Computed values

Calculations on MnFeCo₂P₂ (space group #26) with DFT-r2SCAN yield a largest local moment of 3.23 μ_B, a saturation magnetization of 0.90 T, a magnitude of the spin polarisation of the Fermi-level density of states of 31 % and an energy of the lowest non-ferromagnetic order relative to the ferromagnetic state of 29 meV per magnetic atom.

With the study of adsorption in HSE06 (starting from r²SCAN's structures), we obtain for the (131̄) surface of Na₄HgO₃ (space group #15) (remark: at this coverage) a DFT-HSE06 adsorption energy of atomic hydrogen of -0.74 eV.